Computed values

Compound, Case, Theory, Remark, Result
transition state for diffusion of O into the TiN(100) surface, "O areal density 1.4 nm⁻², path endpoints: lowest-energy subsurface sites ≤ 2.15 Å and 2.15–4.3 Å deep", rev-vdW-DF2, -, perpendicular height of oxygen measured from the outermost atoms of the clean surface -2.13 Å; shortest O–N distance 1.38 Å; shortest O–Ti distance 1.91 Å; QTAIM charge of O -0.93 e
subsurface interstitial O under the Si-terminated PtSi(011) surface, "axes b < a < c, the most weakly bound atom of an adsorbed layer of 5.1 O atoms/nm² (4 per cell), with the others left on the surface, most stable site up to 2.37 Å deep", rev-vdW-DF2, "the layer reconstructs the surface, and other reconstructions may be lower; a whole plane shifted sideways, so it may depend on the slab's size; metastable, as a structure with a displaced host atom lies over 1 eV lower", perpendicular height of oxygen measured from the outermost atoms of the clean surface -2.48 Å; shortest O–Si distance 1.71 Å; nearest-neighbor O–O distance between this atom and the rest of the layer 4.43 Å; QTAIM charge of O -1.53 e
subsurface O interstitial in Si/Ti-terminated C54-TiSi2(131), "lattice labelled with a < b < c, θ = 1.4 O atoms nm⁻², preferred site 2.15–4.3 Å deep", rev-vdW-DF2, -, perpendicular height of oxygen measured from the outermost atoms of the clean surface -2.68 Å; shortest O–Si distance 1.79 Å; shortest O–Ti distance 1.94 Å; QTAIM charge of O -1.61 e
O_ad on ScSi(010) (Sc termination), "axes c < a < b, the most weakly bound atom of an adsorbed layer of 5.2 O atoms/nm² (3 per cell), with the others left on the surface, most stable site", rev-vdW-DF2, -, perpendicular height of oxygen measured from the outermost atoms of the clean surface 1.71 Å; shortest O–Sc distance 1.92 Å; nearest-neighbor O–O distance between this atom and the rest of the layer 3.26 Å; QTAIM charge of O -1.17 e
adatom of oxygen on the (10-11)-oriented ruthenium surface, "least strongly bound atom of the O adlayer (15.1 nm⁻², 10 per cell), lowest-energy site, other adatoms remaining on the surface", rev-vdW-DF2, -, perpendicular height of oxygen measured from the outermost atoms of the clean surface 1.49 Å; shortest O–Ru distance 1.92 Å; nearest-neighbor O–O distance between this atom and the rest of the layer 2.53 Å
interstitial O in the subsurface of Si-terminated IrSi(011), "axes b < a < c, weakest-bound atom of a 10.2 O atoms/nm² adlayer (8 per cell), rest left on the surface, most stable site within 2.15 Å below the surface", rev-vdW-DF2, "the layer reconstructs the surface, and other reconstructions may be lower; a whole plane shifted sideways, so it may depend on the slab's size", perpendicular height of oxygen measured from the outermost atoms of the clean surface -0.09 Å; shortest O–Si distance 1.69 Å; nearest-neighbor O–O distance between this atom and the rest of the layer 2.35 Å; QTAIM charge of O -1.50 e